Calculated properties

With LAK on r2SCAN geometries, we obtain for a Ga atom (bonded to 4 O at 1.79 to 1.94 Å) (the higher in coupling of 2 such) in amorphous oxide of Ga and Zn in the atomic ratio 1:5 (melt-quench model no. 2, without defects) (remark: such values missed their lab check; a learned potential made the glass; the sign means little, as η is near 1) a nuclear quadrupole coupling constant C_Q of ⁷¹Ga of -19.9 MHz.